r2SCAN+rVV10 predicts that adsorbed CF$_2$ on rutile SnO$_2$(110) after fluorination to 4.7 terminal plus 4.7 bridging F per nm² (molecular adsorption, coverage 0.78 nm⁻²) (remark: at best metastable, as a reacted form is lower in r2SCAN+rVV10; a bond of the surface opens) has a shortest interfacial C-Sn bond, adsorbate C to substrate Sn of 2.23 Å, a shortest interfacial C-F bond, adsorbate C to substrate F of 1.53 Å and a largest change in C-F bond length on adsorption of -0.007 Å.